First-principles data

compound	symmetry	case	method	result
trigonal ScHf10N12 (scandium hafnium nitride)	P-31m	-	r2SCAN	mean atomic volume 12 Å^3/atom
(010)-oriented monoclinic B3RhS3 surface	Cm	-	r2SCAN	E_surf 1.0 J/m2
450 °C-annealed ZnTe with a MgTe content of 36% and phosphorus doping of 10^18.5 cm⁻³ (growth conditions: 750 °C, anion share 0.6, 10^−1 bar hydrogen)	-	-	VASP (PBEsol with hybrid band edges)	log10 hole carrier concentration (cm-3) 17.26; supersaturation Δμ 0.264 eV
rhombohedral intermetallic LaY2Ni9	R-3m	interstitial H atom (H_i)	r2SCAN	H–host binding energy for a single guest atom 0.23 eV; volume occupied by a single inserted H atom 3.2 Å³; change in total magnetic moment of the cell on adding one H atom -1 Bohr magnetons